Calculated properties

LAK on r2SCAN geometries gives a Zn atom (neighbours O at 1.95, 1.99, 2.04 and 2.09 Å; nearest metal Ga at 2.78 Å; 2.13 Å from the defect) at an O vacancy (charge +2; the missing O was bonded to 1 Ga and 3 Zn; nearest metals Zn at 2.1 Å, Zn at 2.6 Å, Zn at 2.7 Å, Ga at 2.9 Å and In at 3.5 Å) in amorphous form of InGaZnO$_4$ (remark: such values missed their lab check; a learned potential made the glass) a ⁶⁷Zn NQCC (C_Q) of 22.3 MHz and a η$_Q$ of 0.32.